Calculated properties

Calculations on monoclinic RhSiSe (space group P21/c, no. 14) with r2SCAN+rVV10 yield a maximum eigenvalue of the hole effective-mass tensor of 1.39 m_0, a vertical energy spacing from the valence band edge to the next band below of 0.00 eV, a smallest energy separation to the next band among states near the valence band maximum of 0.00 eV and a splitting between the spin-up and spin-down valence band maxima of 0.00 eV.
Calculations on monoclinic GeSiAs2 (space group P2/m, no. 10) with r²SCAN yield a maximum eigenvalue of the hole effective-mass tensor of 1.49 m_0, a vertical energy spacing from the valence band edge to the next band below of 0.92 eV, a smallest energy separation to the next band among states near the valence band maximum of 0.73 eV and a splitting between the spin-up and spin-down valence band maxima of 0.00 eV.